Task: estimate the r2SCAN's bands fitted to HSE06's (with spin-orbit coupling) result for BiSr3N [Pm-3m, no. 221] (temperature: 900, bands: hse06, doping: 20).
Answer: HSE06+SOC band gap of the bands used (negative for band overlap) 0.60 eV